| formula | theory | result |
|---|---|---|
| isolated nitrogen adatom on an unsupported 2H-MoTe₂ monolayer | rev-vdW-DF2 | stable defect charge q (EF = midgap) 0.00 e |
| WS₂ (2H, freestanding monolayer, 2% biaxial tension) with Cl in place of one S atom | rev-vdW-DF2 | stable defect charge q (EF = midgap) 1 e |
| isolated aluminum adatom on an unsupported 2H-MoS₂ monolayer | rev-vdW-DF2 | stable defect charge q (EF = midgap) 1 e |
| substitutional N at one Se site next to a vacant Se site in the same Se plane of freestanding single-layer 2H-WSe₂ | r2SCAN+rVV10 | stable defect charge q (EF = midgap) -1 e |
| Re_Mo point defect in suspended monolayer 2H-MoSe₂ | dielectric-dependent range-separated hybrid r2SCAN | stable defect charge q (EF = midgap) 1 e; largest stable q (signed) 1 e; q_min (stable charge states) -1 e |
| Cu-for-B substitution in a suspended h-BN monolayer | dielectric-dependent range-separated hybrid r2SCAN | stable defect charge q (EF = midgap) 0.00 e; largest stable q (signed) 0.00 e; q_min (stable charge states) -1 e |
| Hf adatom on free-standing monolayer InSe | dielectric-dependent range-separated hybrid r2SCAN | stable defect charge q (EF = midgap) 0.00 e; largest stable q (signed) 2 e; q_min (stable charge states) 0.00 e |